r2SCAN run on Na2Cr3Hf4Si3O24 (P-1) finished: elastic shear modulus = 30 GPa, Young's modulus E = 74 GPa
r2SCAN run on K2SnSi3O9·H2O (P2_12_12_1) finished: elastic shear modulus = 39 GPa, Young's modulus E = 94 GPa
Ziman's formula (on r²SCAN's electron-phonon coupling, with PBEsol's spin-orbit correction) run on Mg3Ta3Au4 (P4/mmm), spin-orbit: if heavy finished: d ln ρe-ph/dT at T = 300 K (r2SCAN, SOC-corrected where applicable) = 0.346 % per K
r2SCAN run on HgAs2 (P4_32_12) finished: crystallographic density Dx = 7.35 g/cm3, energy of cohesion = 2.07 eV/atom
r2SCAN run on L12 MnNi3 (Pm-3m) finished: ΔEf = -0.20 eV/atom
HSE06 run on ZnAlAsS (R3m) finished: calculated energy band gap = 2.27 eV
TASK run on GeSi4S6 (F-43m) finished: calculated min. direct gap minus Eg (TASK mGGA) = 0.00 eV
r2SCAN run on TlMnO2 (P-1) finished: elastic shear modulus = 12 GPa, Young's modulus E = 32 GPa